Simulation summary

LiAgTa2O6 [R3] was studied in DFT (PBEsol) (remark: doubtful), where its hole effective mass mh* harmonically averaged over directions equals 1.845 m_0. TiGe3O8 [C2/m] was studied in DFT (PBEsol), where its hole effective mass mh* harmonically averaged over directions equals 1.437 m_0. kalsilite (KAlSiO4) [P63] was studied in mBJ, where its hole effective mass mh* harmonically averaged over directions equals 2.507 m_0. Within rev-vdW-DF2, a nanosheet of ordered Sn0.5Ge0.5Se0.25Te0.75 is found to have a hole effective mass mh* harmonically averaged over directions of 0.108 m_0.